DFT results

crystal	system	functional	remark	result
Al dangling bond backed by three N, with the Al replaced by Si, near the Si3N4/polar Al0.25Ga0.75N interfaces	interface 1: metal-face Al0.25Ga0.75N(0001)/Si3N4, 0.7 Å into Al0.25Ga0.75N	HSE06 hybrid DFT	one site in one model; the defect moves or rebonds away from this site; this method missed its lab check	ε(+2/+1) − E_VBM, Al0.25Ga0.75N 2.22 eV
near-interface H_i at the Al0.25Ga0.75N(0001)/Al2O3 interface	interface 1: amorphous Al2O3 on the (0001) Ga-terminated face of Al0.25Ga0.75N, site 5.1 Å into the Al2O3, bonded to 1 O at q = +1, to 2 Al at q = -1	HSE06 hybrid DFT	one site in one model; a metastable level; the H stays a proton, with its electrons on the stack's own atoms; its depth differs with its charge; this method missed its lab check	ε(0/-1) − E_VBM, Al0.25Ga0.75N 1.50 eV; thermodynamic transition level (0/-1), energy below the conduction band edge of Al0.25Ga0.75N 2.22 eV; Fermi level above the amorphous Al2O3 VBM at which charge states 0 and -1 have equal formation energy 2.12 eV; trap depth below the conduction band of amorphous Al2O3, 0/-1 transition 3.31 eV
interstitial O near the interface of SiO2 on the polar faces of Al0.25Ga0.75N	5.1 Å into the Al0.25Ga0.75N from interface 2, the N face, (000-1), of Al0.25Ga0.75N against SiO2, bonded to 2 Al + 2 Ga at charge +2, bonded to 3 Al at charge -2	HSE06 hybrid DFT	one site in one model; a metastable level; not converged with the cell's size; this method missed its lab check	ε(-1/-2) − E_VBM, Al0.25Ga0.75N 2.12 eV; thermodynamic transition level (-1/-2), energy below the conduction band edge of Al0.25Ga0.75N 1.60 eV; Fermi level above the amorphous SiO2 VBM at which charge states -1 and -2 have equal formation energy 3.07 eV; trap depth below the conduction band of amorphous SiO2, -1/-2 transition 4.41 eV